Calculated properties

[r2SCAN+rVV10] α-cristobalite SiO2(101), θ(F) = 4.9 nm⁻², ligand transfer F* + SiCl4 → Cl* + SiFCl3, which hands Cl to a top Si atom (originally bonded to 3 O and 1 F), 1.63 nm² cell: bond distance of the new Cl–Si bond in the final state = 2.01 angstrom
[scalar-relativistic MP2] an isolated pair of neutral Si and Bi atoms, lowest electronic state found, head-on collision, by centre-of-mass energy (remark: not checked against measurements): minimum internuclear distance at a collision energy of 300 eV = 0.843 angstrom, minimum internuclear distance at a collision energy of 1000 eV = 0.597 angstrom